According to PET-OMAD-S (machine-learned potential), a (001) slab of monoclinic P3 W2 (C2/m) (d_slab = 7.6 Å) has a surface energy of 1.9 J/m^2.

At the DFT-PBEsol level, a palladium-on-iridium substitution (Pd(Ir)) (site 2 of 2) in hexagonal Cr1 Ir6 V1 (P-6m2) (1 out of 18) shows a N(E) within ~0.4 eV of EF of 0.683 states/eV per atom.

According to DFT-PBEsol, tetragonal B2 Ir1 Ta2 (P4/mbm) has a N(E) within ~0.4 eV of EF of 0.480 states/eV per atom.

At the DFT (r2SCAN) level, orthorhombic Bi1 La1 Te1 (Pnma) shows a calculated min. direct gap of 0.669 eV.